When Ti2MoGa (P4/mmm, #123) is calculated with r²SCAN, the imaginary dielectric function ε_2 (interband only) at 0.5 eV is 55, the imaginary dielectric function ε_2 (interband only) at 0.75 eV is 29, the imaginary dielectric function ε_2 (interband only) at 1 eV is 23, the imaginary dielectric function ε_2 (interband only) at 1.25 eV is 22, the imaginary dielectric function ε_2 (interband only) at 1.5 eV is 26 and the imaginary dielectric function ε_2 (interband only) at 2 eV is 26.